Calculated properties

SnS2 (Fd-3m) by HSE06 → computed band gap 2.15 eV [measured: SnS2 (P-3m1): band gap = 2.2 eV (n-type)]